Task: estimate the HISS result for V_Si near the SiO2/4H-SiC(1-100) interface (at a depth of 5.5 Å in the 4H-SiC from interface 1, site bound to 4 C) (remark: one site in one model; the defect moves or rebonds away from this site; the same calculation in HSE06 missed its lab check).
Answer: position of the +2/+1 charge transition level relative to the valence-band maximum of 4H-SiC 1.45 eV, position of the +1/0 charge transition level relative to the valence-band maximum of 4H-SiC 2.37 eV and position of the 0/-1 charge transition level relative to the valence-band maximum of 4H-SiC 2.27 eV

Task: estimate the HSE06 result for interstitial Si in zinc-blende CdTe (space group F-43m) (remark: a lower state may be missing; spin-orbit coupling matters here, and is left out; this method missed its lab check).
Answer: charge-state transition level (2+/0) referenced to the VBM 1.13 eV and charge-state transition level (2+/0) under the CBM 0.44 eV

Task: estimate the r2SCAN result for Li on Ga's site next to Mg on Ga's site in wurtzite GaN (space group P63mc) (net spin 1 μB at charge -2 and 0 μB at charge -3) (remark: the pair isn't bound at some charges; this method missed its lab check).
Answer: charge-state transition level (2−/3−) referenced to the VBM 1.45 eV and charge-state transition level (2−/3−) under the CBM 0.91 eV

Q: What does optB86b-vdW on r2SCAN geometries give for Nb diffusion via vacancies in V2AlC (space group No. 194) (substitutional on the Al site, paired with V_Al) (remark: not checked against measurements)?
A: The solute–vacancy binding energy (positive = attractive) is -0.01 eV.

Task: estimate the transition-state theory on RPBE//r2SCAN+rVV10 result for the etch step (*Ge)2Ge(OH)2 + H2O(g) → (*Ge)Ge(OH)3 + *GeH (H2O breaking the Ge-Ge back bond; once the site has reacted with 1 H2O) on Ge(111), with one H on each top Ge atom (1.25 nm² cell) (remark: r2SCAN+rVV10 missed its lab check on barriers).
Answer: common logarithm of the rate in s⁻¹ per empty site for crossing the barrier from the gas at 1 Torr and 25 °C -21.7, common logarithm of the rate in s⁻¹ per empty site for crossing the barrier from the gas at 1 Torr and 250 °C -11.5, common logarithm of the rate in s⁻¹ per empty site for crossing the barrier from the gas at 1 Torr and 600 °C -6.0 and decadic logarithm of the barrier-crossing rate constant in s⁻¹ from the adsorbed state at 25 °C -14.1

Task: estimate the PBEsol on r2SCAN geometries result for La on Hf's site (2.7 Å into the monoclinic HfO2(010) from the electrode's outer plane; nearest its centre are La at 0.0 Å, O at 2.2 Å and O at 2.4 Å) in a stack of monoclinic HfO2(010) between W(110) electrodes with 5.6 more O per nm² (remark: atoms' shifts narrowly missed their lab check; one small model of the interface; includes a wider rearrangement of the stack; atoms move off their sites).
Answer: initial-state O 1s BE with the defect minus that without it, for one atom 2.2 Å from the defect center -0.24 eV, defect-induced O 1s core-level binding energy shift (initial-state approximation, single atom at 2.4 Å from the defect centre, lower-valued of 2 groups there) -0.29 eV, initial-state O 1s BE shift due to the defect for the atom with the higher of 2 distinct values 2.4 Å from its center -0.22 eV, initial-state O 1s BE with the defect minus that without it, for one atom 2.5 Å from the defect center -0.13 eV, initial-state O 1s BE with the defect minus that without it, for one atom 2.6 Å from the defect center 0.09 eV and initial-state O 1s BE with the defect minus that without it, for one atom 2.8 Å from the defect center -0.63 eV

Task: estimate the r2SCAN+rVV10 result for one triplet O2 molecule in amorphous-phase SnO2 (site of lowest insertion energy in one supercell, nearest atom of the unperturbed glass 1.28 Å from its center, tightest contact O–O 2.34 Å) (remark: not checked against measurements; a learned potential made the glass; bonds of the glass change; the search can miss sites where the gas takes an electron or reacts).
Answer: incorporation energy relative to the isolated gas species (negative if bound) 0.99 eV and ZPE term in the dissolution energy 0.06 eV

Q: What does rev-vdW-DF2 give for the N2O adsorbate on Ir(111) precovered with acetylacetonate (acac) at an areal density of 3.1 nm⁻² (1.61 nm² cell, acac: acetylacetonate) (remark: an adsorbed state may be short-lived; the layer has a lower arrangement that the search missed; the search may have missed a lower arrangement of the layer)?
A: The d(N_ads–Ir_surf), shortest is 2.00 angstrom, the d(O_ads–Ir_surf), shortest is 2.06 angstrom, the d(N–N) in the adsorbate is 1.21 angstrom and the r(N–O) within the adsorbate is 1.39 angstrom.

Q: What does PBEsol give for the band of the Si-O stretch of O bonded to Ru and Si (one mode per cell) at the reacting site after the step O-Ru(C5H5)* + H2O + H2O → O-Ru(OH)* + CpH + H2O (earlier: RuCp2 binds at O-H and loses Cp as CpH) on α-cristobalite SiO2(101) with 4.9 single silanols per nm² (1.6 nm² cell) (remark: such values missed their lab check in r2SCAN+rVV10; the product may have lower forms)?
A: The ω_harm is 1008 cm-1.

Q: What does RPBE//r2SCAN+rVV10 give for the reaction MnBr2* → Mn vacancy + MnBr2(g) at a top Mn atom (originally bonded to 5 Cl) on MnCl2(10-14) (surface unit cell of 1.58 nm²) (remark: not checked against measurements)?
A: The etch product desorption energy is 0.97 eV.

Q: What does HSE06 give for a Sr-for-Zr substitution paired with a Nb-for-Zr substitution in baddeleyite (ZrO2) (charge -2, spin 1/2, about C1 symmetry, nucleus: Sr with 7 O at 2.29 to 2.48 Å, part of the defect, 3.34 Å from the atom with the most spin) (remark: the isotropic part lacks core polarization)?
A: The ⁸⁷Sr hyperfine principal value A1 (ordered by increasing magnitude) is -0.18 MHz, the principal HFCC A(⁸⁷Sr), intermediate in magnitude is -0.20 MHz and the ⁸⁷Sr A-tensor principal value A3 (ordered by increasing magnitude) is -0.55 MHz.

Task: estimate the r2SCAN+rVV10 result for antipolar orthorhombic (Pbca) Hf0.5Zr0.5O2 with Al on 12.5% of the cation sites and compensating vacancies on 3.12% of the O sites (clamped to the polar phase's (001) plane at 0% biaxial strain, in its own lowest orientation, one quasi-random Hf14Zr14Al4O62 cell) (remark: not checked against measurements; a more distorted form of the stress-free polar phase is lower).
Answer: energy above the polar Pca2_1 film -0.3 meV per formula unit